ZrRuCoGe (space group F-43m) was studied in HSEsol, where its calculated band gap equals 0.00 eV.